Computed values

ωB97M-V//r2SCAN+rVV10 run on model SiOCH: methylated a-SiO₂, 2.8 Si-CH₃ nm⁻², 1.4 OH nm⁻², inhibitor layer of methoxytrimethylsilane (bound by SiMe3(OMe) + H* → SiC3H9* + CH4O), 1.45 nm² surface unit cell (remark: r2SCAN+rVV10 missed its lab check on layers' densities and losses; another form might fill its gaps; one patch of a glass that a learned potential made; the slab may have a lower form; this layer may not form) finished: saturation coverage (until sites run out or further molecules gain over 0.5 eV less than the first) = 0.7 molecules per nm²